Simulation summary

MgTi3C2N2 in No. 166; r2SCAN meta-GGA; magnetic moment per atom 0.00 μB/atom
Ni2Pd3 in No. 139; r2SCAN meta-GGA (remark: the magnetic order is undecided); magnetic moment per atom 0.44 μB/atom